crystal  space group  case  theory  remark  result
In<sub>6</sub>P<sub>2</sub>As<sub>3</sub>Sb  Pmm2, No. 25  -  DFT (PBEsol)  -  softest optical mode frequency at q = 0 (negative if unstable) 35.66 cm⁻¹; average lattice thermal conductivity at 300 K 11.92 W m⁻¹ K⁻¹; mean phonon thermal conductivity κ<sub>ph</sub> at 300 K, excluding phonon-isotope scattering 11.94 W m⁻¹ K⁻¹
MgZn2SSe2  Cm  on the lattice of CdZn2SSe2  HSE06 hybrid DFT  -  theoretical E<sub>gap</sub> 2.80 eV
NbTaSi<sub>2</sub>P<sub>2</sub>  P4mm, No. 99  -  r2SCAN meta-GGA  -  ΔE<sub>f</sub> -0.69 eV per atom
YO<sub>2</sub>  Amm2, No. 38  -  HSE06 hybrid DFT  -  lattice constant a 4.121 angstrom; b 3.465 angstrom; c-axis lattice parameter 10.67 angstrom; D<sub>calc</sub> 5.269 g/cm³; average nearest-neighbor distance ⟨d<sub>NN</sub>⟩ 1.963 angstrom; mean separation ⟨d⟩ between yttrium and its 4 closest neighbors 2.218 angstrom
Li6YLuSb4  C2/m  -  HSE06 hybrid DFT  -  theoretical E<sub>gap</sub> 0.17 eV
AlPtRhMn  F-43m, No. 216  -  MACE-MPA-0 (machine-learned potential)  without LO-TO splitting  highest optical phonon frequency at Γ 265 cm⁻¹
Be<sub>2</sub>LiNaSb<sub>2</sub>  P-3m1, No. 164  uniaxially strained by +1.2% along [11-20]  WC  -  theoretical minimum direct energy gap 1.381 eV
Ca<sub>4</sub>SeTe<sub>3</sub>  Cmmm, No. 65  -  DFT (PBEsol)  -  softest optical mode frequency at q = 0 (negative if unstable) 58.73 cm⁻¹; mean electronic dielectric constant ε<sub>∞</sub> 6.669; orientationally averaged refractive index in the long-wavelength limit 2.582
Ge<sub>2</sub>SiC  P3m1, No. 156  -  r2SCAN meta-GGA  -  mean atomic volume 16.2 Å³ per atom
PtBaSi<sub>3</sub>  I4mm, No. 107  -  r²SCAN+D3(BJ)  -  mean atomic volume 19.4 Å³ per atom
AgZnPO4  I-4  -1.6% biaxial strain in the (001) plane  PBEsol+U  -  theoretical E<sub>gap</sub> 1.84 eV
Sn<sub>2</sub>Cd<sub>2</sub>SeTe<sub>3</sub>  R3m, No. 160  -  MACE-MPA-0 (machine-learned potential)  -  ΔE<sub>f</sub> -0.35 eV per atom